| formula | space group | functional | remark | E_form [eV/atom] |
|---|---|---|---|---|
| Pt2SnSe6 | P-3m1 | LDA | doubtful: it includes the strain energy of another functional's geometry | -0.37 |